PBEsol gives rhombohedral Ga2Al2P3Sb (R3m) a bulk modulus of 72 GPa. PET-OMAD-S+D3(BJ) (machine-learned potential) gives triclinic Sb2Te2SeS (P-1) a bulk modulus of 40 GPa. PET-MAD-S 1.6+D3(BJ) (machine-learned potential) gives rhombohedral Ga7P3AsSb3 (R3m) a bulk modulus of 64 GPa. rev-vdW-DF2 gives trigonal YGaSe3 (P3m1) a bulk modulus of 34 GPa.